Simulation summary

We ran r2SCAN with spin–orbit coupling on MgMn2Ni9 (space group P4/mmm) and found that its magnetic anisotropy constant K is -0.14 MJ/m³ and its anisotropy energy E_ani is -0.012 meV per magnetic atom.
We ran DFT (r2SCAN) on Ir-193 Mossbauer data on NbCoRhIr (space group No. 47) and found that its Ir quadrupole splitting is 1.81 mm/s, its Vzz(Ir) is 11.5 ×10²¹ V/m² and its ηQ(Ir) is 0.33.
We ran DFT (r2SCAN) on Ir-193 Mossbauer data on Mg₂Ir₂Al (space group No. 71) and found that its Ir quadrupole splitting is -6.50 mm/s, its Vzz(Ir) is -41.9 ×10²¹ V/m² and its ηQ(Ir) is 0.18.
When monolayer Bi2Se3 on Rh(100) is calculated with r2SCAN+rVV10 with HSE06 band edges (remark: the sheet didn't stay whole; this method failed a lab check: a barrier's change between two contacts, against spectra), the electron Schottky barrier is -0.63 eV.
We ran r2SCAN+rVV10 shifted to the HSE06 gap on Rb₂AuBr₅ (space group No. 107) and found that its direct contribution to the absorption coefficient at 589 nm is 57 per μm.
We ran DFT (r2SCAN) on La₂MnIr₂ (space group No. 71) and found that its universal anisotropy index (5G_V/GR + KV/KR − 6) is 1.2.
We ran r2SCAN with HSE06 band edges on Mg_Ga in GaAlO₃ (space group No. 33) (site 4a at 0.18 0.84 0.19, in the growth that favours it most) (remark: further charges may be stable) and found that its formation energy ΔEf with the Fermi level at the center of the bandgap is 0.46 eV.
When TbAuAl (space group No. 62) is calculated with DFT (r2SCAN), the Vzz(Au) is 10.3 ×10²¹ V/m², the ηQ(Au) is 0.84, the Au NQCC (absolute value) is 136 MHz and the highest Au NQR frequency is 75.5 MHz.
When LiTbSe₂ (space group No. 166) is calculated with DFT (r2SCAN), the m* (hole polaron) is 2.1 m₀.
We ran DFT (r2SCAN) on Mg₇Au₂In (space group No. 139) and found that its Vzz(Au) is 1.04 ×10²¹ V/m², its ηQ(Au) is 0.00, its Au NQCC (absolute value) is 13.8 MHz and its highest Au NQR frequency is 6.89 MHz.
We ran r2SCAN with spin–orbit coupling on non-modulated tetragonal Ni₂FeGa and found that its orbital contribution to the Fe magnetic moment with spins oriented along the c axis is 0.045 Bohr magnetons, its orbital contribution to the Ga magnetic moment with spins oriented along the c axis is -0.003 Bohr magnetons, its iron orbital moment m_orb for S ∥ a is 0.047 Bohr magnetons and its gallium orbital moment m_orb for S ∥ a is -0.001 Bohr magnetons.
When stannite Cu₂BeSnS₄ is calculated with HSE06 with spin–orbit coupling, the intrinsic Scc(600 K) is -114 μV K⁻¹.
We ran DFT (r2SCAN) on the 197Au Mössbauer spectrum of KAu2F7 (space group C2/c) and found that its Au quadrupole splitting is -2.75 mm/s, its Vzz(Au) is -24.0 ×10²¹ V/m² and its ηQ(Au) is 0.69.
When Na3Y(CO3)3 (space group Ama2) is calculated with DFT (r2SCAN), the single-axis rms displacement u_rms (Na, 298 K) is 0.118 Å, the single-axis rms displacement u_rms (Y, 298 K) is 0.076 Å, the single-axis rms displacement u_rms (C, 298 K) is 0.092 Å and the single-axis rms displacement u_rms (O, 298 K) is 0.114 Å.
We ran r2SCAN+U on Ni₃TeO₈ (space group No. 3) and found that its single-axis rms displacement u_rms (Ni, 0 K) is 0.036 Å, its single-axis rms displacement u_rms (Te, 0 K) is 0.027 Å and its single-axis rms displacement u_rms (O, 0 K) is 0.053 Å.
We ran r2SCAN with HSE06 band edges on Cl_O in RbDyO₂ (space group No. 166) (in the growth that favours it most) (remark: further charges may be stable) and found that its formation energy ΔEf with the Fermi level at the center of the bandgap is 1.57 eV.
We ran DFT (r2SCAN) on Hf₂ZrAuN (space group No. 123) and found that its Vzz(Hf) is -33.9 ×10²¹ V/m², its ηQ(Hf) is 0.05, its Hf NQCC (absolute value) is 2762 MHz and its highest Hf NQR frequency is 592 MHz.
When Au-197 Mossbauer data on BaGdAuTe₃ (space group No. 63) is calculated with r2SCAN+rVV10, the Au quadrupole splitting is -0.59 mm/s, the Vzz(Au) is -4.84 ×10²¹ V/m² and the ηQ(Au) is 0.95.
When BaIrTeO₆ (space group No. 149) is calculated with DFT (r2SCAN), the absolute local spin moment on Ir including SOC is 0.32 Bohr magnetons and the total spin mag. moment incl. SO coupling is 0.49 μB per formula unit.
We ran DFT (r2SCAN) on BaCa₂Ag₂ (space group No. 139) and found that its net magnetic moment μ is 0.0 Bohr magnetons per atom.
We ran r2SCAN with spin–orbit coupling on iron trihydride (FeH₃) (space group No. 221) and found that its iron orbital moment m_orb for S ∥ a is 0.053 Bohr magnetons and its Fe orbital moment for magnetization along the b axis is 0.041 Bohr magnetons.
We ran r2SCAN+rVV10 on Pm-3m NiAl(110) on Pn-3m Cu2O(110) (remark: this method failed a lab check: work of separation) and found that its work of interfacial separation is 2.28 J m-2.
We ran r2SCAN with HSE06 band edges on La on Ba's site in BaIn2O4 (space group P21/m) (in the growth that favours it most) (remark: further charges may be stable) and found that its formation energy ΔEf with the Fermi level at the center of the bandgap is -0.24 eV.
When YScC (space group P3m1) is calculated with r2SCAN+rVV10, the Y 4d contribution to N(EF) in states per eV per Y atom is 0.56, the Sc 3d contribution to N(EF) in states per eV per Sc atom is 0.57 and the C 2p contribution to N(EF) in states per eV per C atom is 0.095.